With GGA-PBEsol, we obtain for MgCdZn6O8 (Cm) an average volume per atom of 12.3 Å³ per atom.